F/a-Al2O3 at 7.2 F atoms nm⁻², surface F atom (bonded to Al; 1.5 Å below the surface's top heavy atom) by r2SCAN+rVV10 (remark: one small patch, and a learned potential made the glass; the surface is metastable, as it has a lower form) => r(F-Al) 1.63 Å
bare (110) face of NiAl, F atom (bonded to Al of the surface) of reacted SF4 (split into S (on Al and Ni), 2 × F (on Al and Ni) and 2 × F (on Al)), adsorbate coverage of 1.08 per nm² by r2SCAN+rVV10 (remark: other products may be lower) => d(F–Al_surf) 1.73 Å, vertical position with respect to the top non-H surface atom prior to adsorption 1.4 Å